When Ag4Al3 (Immm) (-2% biaxial strain in the (001) plane) is calculated with r²SCAN, the lattice constant a is 2.916 Å, the lattice constant b is 3.842 Å, the lattice constant c is 20.00 Å, the density is 7.597 g/cm³, the mean distance to the nearest neighbour is 2.757 Å and the shortest distance from Ag to its first shell of neighbours is 2.730 Å.